Calculated properties

formula  case  method  remark  result
gas-phase reaction ReMe(CO)5 → Re(CO)5 + Me  -  a collision-limit estimate on PBE0-D3(BJ)  not checked against measurements  log10 of an upper bound on the high-pressure rate constant in s⁻¹ (200 °C) -6.1; log10 of an upper bound on the high-pressure rate constant in s⁻¹ (300 °C) -1.8; log10 of an upper bound on the high-pressure rate constant in s⁻¹ (400 °C) 1.2
a free-standing (110) film of 6 cation layers cut from tetragonal (P42/nmc) HfO2  indexed on a 3.6 × 3.6 × 5.2 Å cell, with 2 NH3 taken up on each face per 26 Å² cell  r2SCAN+rVV10  not checked against measurements; the film left that phase as it relaxed, and what it became depends on the search; the phase may yet survive in DFT  excess energy per surface area (mean of both faces, relative to the crystal and free NH3 at 0 K) 0.377 J/m²; energy relative to the bulk monoclinic (P21/c) phase and free NH3 at 0 K 229.8 meV per cation
Cu₂O(100) with 5.6 bridging OH per 100 Å² (model for the native oxide on copper)  MoCl5 adsorbed on a full inhibitor layer of ethanol (bound by EtOH + OH* → C2H5O* + H2O; 5.6 per nm²), 1.43 nm² cell, gas at 10 Pa  transition-state theory on r2SCAN+rVV10  not checked against measurements; the adsorbed precursor is ionized, so this holds only at about one per cell; with estimated vibrations  log10 of the equilibrium fractional coverage by the intact molecule, ignoring reactions (400 °C) -5.2
amorphous oxide of In and Zn in the atomic ratio 1:2  Zn atom (bonded to 4 O; 3.37 Å from the defect) at an O vacancy (charge +2; the missing O was bonded to 2 In and 2 Zn; nearest metals In at 2.2 Å, Zn at 2.3 Å, Zn at 2.4 Å, In at 2.6 Å and Zn at 3.4 Å)  LAK on r2SCAN geometries  such values missed their lab check; a learned potential made the glass; includes a lasting rearrangement of the glass  quadrupole coupling C_Q of ⁶⁷Zn -15.4 MHz